Within PBEsol ΔSCF on r2SCAN+rVV10 geometries, a C atom (in C5H13AlO; bonded to 3 H and Al; one of 2 alike) of reacted AlMe2(OiPr) (inserted into a surface Si-O bond) on dehydrated amorphous SiO₂ surface exposing strained silicon atoms and bearing 1.4 free OH groups per square nanometer (surface concentration Γ = 0.69 nm⁻²) (remark: not checked against measurements; one small patch, and a learned potential made the glass; the surface is metastable, as it has a lower form; other products may be lower) is found to have a core-level C 1s binding-energy shift (relative to C bonded to 3 H and Al in gaseous AlMe2(OiPr)) of -0.66 eV.
Within r2SCAN ΔSCF on r2SCAN+rVV10 geometries, a C atom (bonded to H, 2 C and Mg; one of 6 alike) of intact adsorbed MgCp2 on Si₃N₄ (amorphous, 4.3 NH₂ + 4.3 NH per nm²) (surface concentration Γ = 0.86 nm⁻²) (remark: not checked against measurements; one small patch, and a learned potential made the glass; the surface is metastable, as it has a lower form; partly dissociated, with a bond stretched by over 18%) is found to have a core-level C 1s binding-energy shift (relative to C bonded to H, 2 C and Mg in gaseous MgCp2) of -2.35 eV, an initial-state part of the C 1s shift (relative to C bonded to H, 2 C and Mg in gaseous MgCp2) of -1.40 eV and a final-state (screening) part of the C 1s shift (relative to C bonded to H, 2 C and Mg in gaseous MgCp2) of -0.95 eV.